First-principles data

Within r2SCAN meta-GGA, Hf4CN3 [I4/mmm] is found to have a ρph(300 K) in the ab plane of 11.47 μΩ cm, a ρph(300 K) along c of 23.43 μΩ cm, a λep of 0.544 and an electron mean free path at room temperature of 7.691 nm.
Within r2SCAN50, AlSiCN [P3m1, No. 156] (+2.4% (0001) biaxial strain) is found to have a theoretical band gap of 7.2 eV.
Mo2C (dimolybdenum carbide) [R-3m, No. 166] was studied in HSE06 hybrid DFT, where its volume per atom equals 12 Å³/atom.
BaAgGa3 [I4mm, No. 107] (under biaxial strain of +2.4% in the (001) plane, other dimensions fixed) was studied in MACE-MPA-0 (machine-learned potential), where its lowest zone-center optical phonon frequency (negative if imaginary) equals 56.99 cm^-1.
A15 vanadium-gallium (+5.4% [110]/[001] shear strain) was studied in HSE06 hybrid DFT (remark: doubtful: the cells may differ in a second way, such as a distortion that only some of them made, so their differences needn't come from the stated change), where its N(E) within ~0.2 eV of EF equals 1.001 states/eV per atom, its strain-induced change in total energy equals -5.290 meV per atom and its shear stress σs equals -1.443 GPa.
Within DFT (PBEsol), Ag2HgSiS4 [I-42m, No. 121] is found to have a formation enthalpy of -0.4 eV atom⁻¹.
Within DFT-LDA, ZnHg2S3 [Cc] (remark: doubtful: it includes the strain energy of another functional's geometry) is found to have a formation enthalpy of -0.6 eV atom⁻¹.
GeO [P213] was studied in HSE06 hybrid DFT, where its theoretical band gap equals 3.6 eV.
Within r2SCAN+SOC, Pb3Sn2SeTe4 [I4mm] is found to have a volume per atom of 33 Å³/atom.
CaScLi2Ga2 [P-3m1] (+1.5% biaxial strain in the (0001) plane) was studied in DFT (PBEsol), where its N(E) within ~0.2 eV of EF equals 0.637 states/eV per atom, its strain-induced change in total energy equals 3.332 meV per atom and its mean in-plane stress (negative in compression) equals 1.611 GPa.
Within DFT (PBEsol), Hg5S3Te2 [I-4m2, No. 119] is found to have a bulk modulus K of 52 GPa.
Within PBEsol+D3, Cd3HgS3Se [Pm, No. 6] is found to have a theoretical band gap of 0.3 eV.
Within HSE06 hybrid DFT, zinc-blende CdTe [F-43m] (+1.6% uniaxial strain along [110]) is found to have a lowest zone-center optical phonon frequency (negative if imaginary) of 134.1 cm^-1.
Within DFT-LDA, Mg3Zn2Te5 [I-4m2] (+0.75% uniaxial strain along [001]) is found to have a theoretical band gap of 1.6 eV.
Li2AgBiBr6 [R3, No. 146] (under biaxial strain of +3% in the (0001) plane, other dimensions fixed) was studied in DFT (PBEsol), where its static εr equals 18.
RbZn2BO3Cl2 [R32] (at 3 GPa) was studied in DFT (PBEsol), where its volume per atom equals 19 Å³/atom.
BaSrSn2N4 [I-4, No. 82] (uniaxially strained by +0.5% along [110]) was studied in r2SCAN+rVV10, where its volume per atom equals 18 Å³/atom.
Within r2SCAN meta-GGA, BaCdTiSe4 [P4/nbm, No. 125] is found to have a theoretical band gap of 1.9 eV.
Within DFT (PBEsol), rock salt gallium nitride [Fm-3m, No. 225] is found to have a G_VRH of 153.5 GPa, a VRH-averaged elastic modulus E of 377.2 GPa, an elastic stiffness c11 of 354.9 GPa, an elastic stiffness c12 of 170.0 GPa and an elastic stiffness c44 of 215.6 GPa. When GaN (hexagonal, P63mc) is measured, the shear modulus is 121 GPa (Voigt average of measured single-crystal stiffnesses). When GaN (wurtzite, P63mc) is measured, the Young's modulus is 287 GPa.
Within r2SCAN-L, TiHfNiAu [P4mm, No. 99] is found to have a volume per atom of 17 Å³/atom.
Mg2SSe [I-42d, No. 122] (-3% (001) biaxial strain) was studied in PET-OMAD-S+D3(BJ) (machine-learned potential), where its directionally averaged lattice thermal conductivity κL at room temperature equals 6.652 W/m-K, its κL (⊥ c, 300 K) equals 6.765 W/m-K, its κL,c(300 K) equals 6.427 W/m-K and its average lattice thermal conductivity of the isotopically pure crystal at room temperature equals 6.828 W/m-K.
InGa5Se5S [Cm, No. 8] (4 GPa) was studied in PET-OMAD-S+D3(BJ) (machine-learned potential), where its lowest zone-center optical phonon frequency (negative if imaginary) equals 48.99 cm^-1.
Within PBEsol+SOC, Ti2Sn [P63/mmc, No. 194] (remark: doubtful: the average over energy may be far from the value at the Fermi level itself, and can even change the other way) is found to have a N(E) within ~0.2 eV of EF of 0.641 states/eV per atom.
Within PET-OMat-S (machine-learned potential), Mn5Mo [C2/m, No. 12] is found to have a lowest zone-center optical phonon frequency (negative if imaginary) of 79.88 cm^-1.
Within r2SCAN meta-GGA, EuC2 (europium dicarbide) [I4/mmm, No. 139] (+3% (001) biaxial strain) is found to have a largest atomic spin magnetic moment of 6.671 μ_B, a strain-induced change in total energy of 12.32 meV per atom and a mean in-plane stress (negative in compression) of 3.651 GPa.
Within r2SCAN meta-GGA, ScSe (scandium monoselenide) [P63/mmc, No. 194] is found to have a formation enthalpy of -1.9 eV atom⁻¹.
ZrZnCu [P-6m2, No. 187] (at the lattice parameters of ZrAuCu) was studied in r2SCAN meta-GGA (remark: doubtful), where its ρph(300 K) along c equals 31.11 μΩ cm and its λep equals 0.934.
Within BLYP, HfVTi2N4 [Pmmm, No. 47] is found to have a N(E) within ~0.2 eV of EF of 0.482 states/eV per atom.
Within DFT (PBEsol), Ti4C2GeSn [P-6m2, No. 187] is found to have a bulk modulus K of 158 GPa.
Na2InSbIBr5 [P1] was studied in r2SCAN meta-GGA, where its formation enthalpy equals -1.2 eV atom⁻¹.
Mg2TaN3 [Cmc21] was studied in PET-OMAD-S (machine-learned potential), where its formation enthalpy equals -1.1 eV atom⁻¹.
Within DFT (PBEsol), BaGa2Si2 [P-3m1, No. 164] (at the lattice parameters of BaAl2Si2) is found to have a ρλ along the c-axis of 50.13 10⁻¹⁶ Ω m².